Simulation summary

| crystal | space group | system | method | volume [A^3/atom] |
|---|---|---|---|---|
| ordered Hg<sub>0.5</sub>Zn<sub>0.5</sub>Se<sub>0.5</sub>Te<sub>0.5</sub> | #24 | P = 8 GPa | vdW-DF3-opt2 | 25.5 |
| Cu2CdGeS2Se2 | Fmm2 | - | PBEsol | 20.9 |